Within rev-vdW-DF2, the solid lutetium iPr-guanidinate complex Lu(iPr-guan)3 (molecular crystal, space group P-1, 2 formula units per primitive cell, hypothetical packing copied from the Er analogue) is found to have a density ρ of 1.361 g cm⁻³ and a lowest zone-centre optical phonon wavenumber of 27 cm⁻¹.
Within DFT (PBEsol), randomly placed Zr atoms on Al sites in AlNi (No. 221) (2.8 per 100 lattice sites, or 6% of the Al sites) is found to have a calculated density of 6.19 g cm⁻³ and a volume change relative to the perfect crystal with the same number of lattice sites (uncertainty at least 0.5 percentage points) of 2.7 %.
Randomly placed B atoms on N sites in ZrN (No. 225) (2.9 per 100 lattice sites, or 6% of the N sites) was studied in DFT (PBEsol), where its calculated density equals 7.30 g cm⁻³ and its volume change relative to the perfect crystal with the same number of lattice sites (uncertainty at least 0.5 percentage points) equals 1.1 %.
Randomly placed V atoms on Ir sites in Ir (Fm-3m) (2.9 per 100 lattice sites) was studied in DFT (PBEsol), where its calculated density equals 22.2 g cm⁻³ and its volume change relative to the perfect crystal with the same number of lattice sites (uncertainty at least 0.5 percentage points) equals -0.3 %.